Compound; Space group; System; Method; Highest power factor over relaxation time (with a coefficient of at least 100 microvolt per K, 300 K) [×10¹⁰ W/(m K² s)]
monoclinic AuGeAs; C2; n-type conduction; HSE06 + SOC; 13